Calculated properties

formula & space group & system & theory & remark & result \\
\hline
wurtzite GaN & P63mc & Fe on Ga's site next to interstitial Ga & r²SCAN & Fe_Ga–Ga_i(+3) has rearranged away from the named sites & binding energy E$_{b}$ (Fe$_{\mathrm{Ga}}^{0}$ + Ga$_{\mathrm{i}}^{3+}$ -> (Fe$_{\mathrm{Ga}}$-Ga$_{\mathrm{i}}$)$^{3+}$, > 0 is attractive) 1.56 eV \\
PtZn$_{2}$Al$_{6}$ & Immm & (011) slab, top layer Al, then Zn, Al and Al & r²SCAN & - & vacuum work function 4.5 eV \\
gallia & - & neutral oxygen vacancy (V$_{\mathrm{O}}$) (on the site with bonds of Ga 1.83, Ga 1.94, Ga 1.94 Å), β-phase, q = 0 & CCSD(T) embedded in RPA+ & this method missed its lab check & defect formation energy (DFE) w.r.t. one half of a free O$_{2}$ molecule 5.38 eV \\
La$_{3}$CuSnS$_{7}$ & P6$_{3}$ & (11$\bar{2}$0) slab, top layer La, then La and 2 S, from the bulk band edges & HSE06 & - & ionisation energy 4.6 eV \\
Ag2CdSnSe2S2 & Fmm2 & Sb on Sn's site, in the growth that favours it most & r2SCAN+rVV10 with HSE06 band edges & - & defect formation energy at mid-gap 0.67 eV \\
potassium hexahydroxyplumbate & R$\bar{3}$ & (10$\bar{1}$1) slab, top layer H, then O & r²SCAN & - & surface energy 0.3 J/m² \\
hexagonal magnesium boronitride & - & beryllium atom occupying a boron lattice site (Be$_{\mathrm{B}}$) & r2SCAN with HSE06 band edges & further charges may be stable & ZPL (e⁻ capture at q = 0) 1.74 eV; lattice relaxation energy for electron capture by the 0 charge state 0.44 eV; mean energy of the phonons coupled to electron capture by a center of charge 0 78 meV; lower limit of the Huang-Rhys parameter for electron capture at q = 0 5.7; classical CC-diagram barrier to nonradiative electron trapping by a defect of charge 0 0.95 eV; luminescence peak if a centre of charge 0 captures an electron radiatively 1.30 eV \\
Ag2SnSe3 & Imm2 & Ag vacancy, in the growth that favours it most & r2SCAN+rVV10 with HSE06 band edges & - & defect formation energy at mid-gap 0.45 eV \\
bismuth indate & Pnma & (100) slab, top layer 2 O, then BiO, from the bulk band edges & r²SCAN & - & E$_{vac}$ − E$_{CBM}$ 3.1 eV \\
1T-HfS2 & P-3m1 & W on Hf's site & HSE06 & - & luminescence band width at 300 K for capture of a hole by the defect with charge -1 0.36 eV \\
dimagnesium titanate & P4$_{1}$22 & neutral titanium vacancy (V$_{\mathrm{Ti}}$), titanium-rich environment & r²SCAN & - & change in net magnetisation 0.0 μ_B \\
strontium aluminum niobate & Fm$\bar{3}$m & aluminum vacancy (V$_{\mathrm{Al}}$) & r2SCAN with HSE06 band edges & further charges may be stable & number of singly occupied orbitals in the +3 charge state 0.00; number of singly occupied orbitals in the +2 charge state 1; number of singly occupied orbitals in the +1 charge state 0.00; number of singly occupied orbitals in the -3 charge state 0.00 \\
MgIn$_{2}$F$_{4}$ & C2/c & (100) slab, top layer In, then F, from the bulk band edges & HSE06 & - & E$_{vac}$ − E$_{CBM}$ 2.2 eV \\
wurtzite aluminium antimonide & - & interstitial antimony (Sb$_{\mathrm{i}}$) & r2SCAN+rVV10 with HSE06 band edges & - & zero-phonon energy for hole capture at a centre of charge -1 0.85 eV; lattice reorganization energy λ (h⁺ capture, initial q = -1) 0.15 eV; average phonon energy for hole capture in charge state -1 23 meV; Huang–Rhys factor S (lower bound, hole capture, q = -1) 6.6; classical barrier for nonradiative hole capture in charge state -1 0.79 eV; emission peak energy for radiative hole capture in charge state -1 0.70 eV \\
Cu2HgSiTe3Se & Cm & (11-1) surface, ending in half a plane of Hg over Te, from the bulk band edges & r2SCAN+rVV10 & - & ionisation energy 4.5 eV \\
Zr$_{3}$TiO & Pm$\bar{3}$m & (111) slab, top layer half a layer of O, then Zr$_{3}$Ti & r²SCAN & - & surface energy 1.9 J/m² \\
lanthanum copper oxytelluride & P4/nmm & neutral lanthanum vacancy (V$_{\mathrm{La}}$), lanthanum-rich environment & r²SCAN & - & ΔE$_{f}$ 6.9 eV \\
Ba(OH)I·4H$_{2}$O & P$\bar{1}$ & - & r2SCAN+rVV10 & - & area-normalized exfoliation energy 30.7 meV Å⁻²; energy of exfoliation 46 meV/atom; exfoliation energy of the unrelaxed monolayer 53.2 meV Å⁻² \\
Ni$_{x}$Mg$_{1-x}$MoO$_{4}$ (x = 0.5) & P2/c & random solid solution & r2SCAN+U & - & average magnitude of the local Ni spin moment (atomic spheres) 1.69 μ_B \\
monoclinic sodium metathioantimonite & C2/c & tin atom occupying an antimony lattice site (Sn$_{\mathrm{Sb}}$), at the defect's most favorable μ limit & r2SCAN with HSE06 band edges & further charges may be stable & defect formation energy at mid-gap 0.12 eV \\
holmium aluminium borate & R32 & nitrogen atom occupying an oxygen lattice site (N$_{\mathrm{O}}$), 9e (0.59, 0, 0.5), under optimal growth conditions for forming this defect & r2SCAN with HSE06 band edges & further charges may be stable & defect formation energy ΔH$_{D}$,q (q = 0, E$_{F}$ = E$_{V}$) 2.89 eV; defect formation energy ΔH$_{D}$,q (q = -1, E$_{F}$ = E$_{V}$) 5.79 eV \\
Tl$_{2}$Cu$_{2}$Hf$_{3}$Se$_{8}$ & C2/m & (20$\bar{1}$) slab, top layer Tl, then Se, from the bulk band edges & r2SCAN+rVV10 & - & E$_{vac}$ − E$_{CBM}$ 3.6 eV \\
Ba$_{6}$Ag$_{2}$N & P2$_{1}$/c & (001) slab, top layer Ba, then 2 Ag & r²SCAN & - & vacuum work function 2.3 eV \\
AgInTe2 & I-42d & Te vacancy & r2SCAN+rVV10 with HSE06 band edges & - & trap level E$_{t}$ − E$_{v}$ (2+/0) 0.01 eV; trap depth E$_{c}$ − E$_{t}$ (2+/0) 0.98 eV \\
Sb(SeO$_{3}$)$_{2}$ & R3 & - & r2SCAN+rVV10 & - & atomic volume 15 Å³/atom \\
zincblende gallium monoarsenide & - & indium atom occupying a gallium lattice site next to an arsenic antisite on the gallium site (In$_{\mathrm{Ga}}$–As$_{\mathrm{Ga}}$) & r²SCAN & - & lowest energy found at a separation of 5.67 Å relative to the nearest-neighbor pair (charge state +2) 0.01 eV \\
(Bi$_{x}$Cr$_{1-x}$)$_{2}$Te$_{3}$ (x = 0.75) & R$\bar{3}$m & random solid solution & r2SCAN+rVV10 & - & ΔH$_{mix}$ 17.6 meV/atom; interaction parameter Ω 0.235 eV per shared site; net magnetic spin moment μ$_{spin}$ 0.30 μB/atom; mass density 7.29 g/cm3; relative volume deviation from Vegard's law 1.5 % \\
Sc$_{2}$TeSe$_{2}$ & Immm & bromine atom occupying a selenium lattice site (Br$_{\mathrm{Se}}$) & HSE06 & - & trap level E$_{t}$ − E$_{v}$ (1+/0) 1.32 eV; donor ionization energy (1+/0) 0.02 eV \\
KNaTe & Pnma & interstitial hydrogen atom (H$_{\mathrm{i}}$) & r2SCAN+rVV10 with HSE06 band edges & - & zero-phonon energy for hole capture at a centre of charge -1 1.50 eV; lattice reorganization energy λ (h⁺ capture, initial q = -1) 0.72 eV; average phonon energy for hole capture in charge state -1 20 meV; Huang–Rhys factor S (lower bound, hole capture, q = -1) 36.7; classical barrier for nonradiative hole capture in charge state -1 0.21 eV; emission peak energy for radiative hole capture in charge state -1 0.78 eV \\
Sn2(SO4)3 & P-1 & N on O's site, site 2i at 0.31 0.77 0.03 & HSE06 & - & trap level E$_{t}$ − E$_{v}$ (1+/0) 0.86 eV; donor ionization energy (1+/0) 3.76 eV; acceptor ionization energy (0/1-) 1.28 eV; trap depth E$_{c}$ − E$_{t}$ (0/1-) 3.34 eV \\
CaCu0.5Rh1.5Si2 & I4/mmm & random alloy & r²SCAN & - & E$_{form}$ -0.9 eV per atom \\
Mg2HgCdS4 & I-42m & Cd and Hg on each other's sites, charge: 0 & r²SCAN & - & ΔE for site exchange of a nearby atom pair 0.00 eV \\